DFT results

compound & symmetry & system & theory & remark & result \\
\hline
ZnTi$_{2}$O & No. 11 & - & PBEsol & doubtful: it relaxed to a cell whose proportions differ from the given one's by over 8% & density of states within about 0.4 eV of the Fermi energy 0.697 states/eV per atom \\
UPt & Cmcm & (001) surface, 4.0 Å film & r²SCAN & - & total magnetic moment per atom 1.46 Bohr magnetons per atom \\
Bi$_{2}$Ti & No. 70 & (100) surface plane, 8.6 Å thick layer & HSE06 & - & theoretical energy gap 0.00 eV \\
La5RuTe4 & I4/m & - & PBEsol & without LO-TO splitting & ω$_{max}$(Γ) 144 cm-1 \\
InMoNb$_{14}$ & No. 123 & vanadium substitutional on niobium (site 2 of 5), 1 in every 28 substituted & HSE06 & - & density of states within about 0.4 eV of the Fermi energy 0.863 states/eV per atom \\
BiPd$_{9}$V$_{2}$ & No. 123 & neutral bismuth antisite on the palladium site (Bi$_\text{Pd}$) (site 4 of 4), vs. pure elements, 24 atoms/cell & PBEsol & - & E$_{form}$ 1.30 eV \\
AlIn$_{2}$F$_{6}$ & No. 12 & (010) surface plane, 14.5 Å thick layer & HSE06 & doubtful & work function 5.63 eV \\
Cu3BiS4 & I-42m & - & HSE06 & - & density of states within about 0.4 eV of the Fermi energy 0.379 states/eV per atom \\
InCuAgSc & No. 216 & - & HSE06 & - & theoretical energy gap 0.00 eV \\
tin telluride (SnTe) & No. 69 & - & HISS & - & density of states within about 0.4 eV of the Fermi energy 0.167 states/eV per atom \\
LaFe5Al7 & C2 & - & HSE06 & - & density of states within about 0.4 eV of the Fermi energy 0.283 states/eV per atom; spin polarisation in the vicinity of the Fermi level -22.04 %; maximum local spin moment 2.935 μ_B \\
AlB$_{4}$P$_{3}$As$_{2}$ & No. 160 & antimony substitutional on phosphorus (Sb$_\text{P}$) (site 1 of 3), 1 in every 12 substituted & r2SCAN+D3(BJ) & - & substitutional energy 1.67 eV \\
Pd7GaAs2 & I4/mmm & (100) surface, 5.9 Å film & WC & - & density of states within about 0.2 eV of the Fermi energy 0.423 states/eV per atom \\
Ni$_{3}$Sb$_{2}$As$_{2}$ & No. 14 & (010) surface plane, 12.7 Å thick layer & BLYP & - & density of states within about 0.2 eV of the Fermi energy 0.618 states/eV per atom \\
Sn$_{3}$Au & No. 5 & neutral interstitial gold (Au$_\text{i}$), 32-atom supercell, Sn-rich conditions & MACE-MPA-0 (machine-learned potential) & - & E$_{form}$ 0.41 eV \\
CdRb$_{2}$FCl$_{3}$ & No. 71 & (010) surface plane, 12.9 Å thick layer & r2SCAN+D3(BJ)-ATM & - & surface formation energy 0.31 J m⁻² \\
Ni$_{2}$CaP$_{4}$ & No. 70 & (010) surface plane, 9.2 Å thick layer & HSE06 & - & density of states within about 0.2 eV of the Fermi energy 0.278 states/eV per atom \\
RhCr$_{2}$ & No. 227 & vanadium substitutional on chromium, 1 in every 16 substituted & r²SCAN & - & substitutional energy -0.63 eV \\
Sn$_{2}$Si$_{6}$C$_{7}$Ge & No. 160 & neutral carbon-site vacancy (V$_\text{C}$) (site 6 of 7), vs. pure elements, 48 atoms/cell & HSE06 & doubtful: it includes the strain energy of another functional's geometry & E$_{form}$ 3.79 eV \\
ZnCd$_{3}$Te$_{4}$ & No. 26 & (010) surface plane, 15.6 Å thick layer & HSE06 & - & E$_{vac}$ − E$_{VBM}$ 5.70 eV \\
Y2PtSi3 & P6/mmm & Zr substituting for Y (next to 12 Si), 1 in 8 & optB88-vdW & - & density of states within about 0.4 eV of the Fermi energy 0.321 states/eV per atom \\
W5Mo5Ge6 & P1 & neutral Ge vacancy (next to 5 Mo and 5 W), 32-atom cell & PBEsol & - & density of states within about 0.4 eV of the Fermi energy 0.597 states/eV per atom \\
IrRb$_{4}$O$_{4}$ & No. 87 & - & PBEsol & not the ground state & C$_{44}$ 5.65 GPa; maximum local spin moment 1.285 μ_B; ν$_{VRH}$ 0.323; longitudinal acoustic velocity (polycrystalline average) 2.705 km s⁻¹; isotropic aggregate V$_{S}$ 1.383 km s⁻¹; θ$_{D}$ from the mean sound velocity 168.2 K \\
TaHfC$_{2}$ & No. 129 & (110) surface plane, 11.3 Å thick layer & PBEsol & doubtful & density of states within about 0.2 eV of the Fermi energy 0.283 states/eV per atom \\
silver gallium telluride (AgGaTe$_{2}$) & No. 160 & (11$\bar{2}$0) surface plane, 4.4 Å thick layer & r²SCAN & - & mean nearest-neighbor separation 2.578 Å; film thickness measured between the outermost atomic centers 3.295 Å; smallest interatomic separation 2.519 Å \\
PbZr$_{2}$C & No. 194 & (11$\bar{2}$0) surface plane, 5.1 Å thick layer & r2SCAN+SOC & doubtful: it includes the strain energy of another functional's geometry & surface formation energy 1.82 J m⁻² \\
VWN2 & P3m1 & neutral W vacancy (site 3 of 3), 48-atom cell & mBEEF & - & density of states within about 0.4 eV of the Fermi energy 0.357 states/eV per atom \\
Al$_{5}$PAsSb$_{3}$ & No. 44 & - & sX-LDA & - & theoretical energy gap 1.26 eV \\
Ag$_{6}$NbTa$_{2}$ & No. 166 & - & PET-OMat-S (machine-learned potential) & - & bulk modulus B$_{0}$ 135 GPa \\
La$_{2}$AsBi & No. 166 & tin substitutional on bismuth (Sn$_\text{Bi}$), 1 in every 7 substituted & r²SCAN & - & substitutional energy 1.40 eV \\
Zn$_{2}$Hg$_{2}$CdTe$_{5}$ & No. 160 & - & mBEEF & doubtful: the gap is so narrow that the bands may be inverted & CBM effective mass 0.03 m_0 \\
vacancy-ordered double perovskite potassium hexachlorotitanate & No. 225 & strontium substitutional on potassium (Sr$_\text{K}$), 1 in every 8 substituted & MVS & - & net spin magnetic moment per cell 0.982 μ_B; maximum local spin moment 0.254 μ_B \\